DFT results

| Formula | Symmetry | System | Method | Remark | Result |
|---|---|---|---|---|---|
| AlNi | Pm-3m | free-standing (111) slab, 1.07 nm thick,, 13-atomic-layer slab, Al termination on both surfaces, ordered H overlayer adsorbed on the upper one at a coverage of 7.1 atoms/nm², 300 K, current ∥ [1-21] | RPBE on rescaled r2SCAN geometries | not checked against measurements | Sharvin conductance per unit width with EF shifted by -0.2 eV 8.81 G₀/nm; Sharvin conductance per unit width with EF shifted by -0.1 eV 9.73 G₀/nm; Sharvin conductance per unit width with EF shifted by +0.1 eV 9.74 G₀/nm; Sharvin conductance per unit width with EF shifted by +0.2 eV 10.4 G₀/nm |
| Ir | Fm-3m | free-standing (111) slab, 1.11 nm thick,, 5-atomic-layer film with current flowing along [10-1] at 300 K | RPBE on rescaled r2SCAN geometries | not checked against measurements | ballistic conductance per unit width 26.0 G₀/nm; Sharvin conductance per unit cross section GSh/A 1.79 ×10¹⁵ S/m²; conductance per unit cross section relative to bulk in the ballistic limit 0.900; σ/σ_bulk in the constant relaxation time approximation with τ = τ_bulk 0.741 |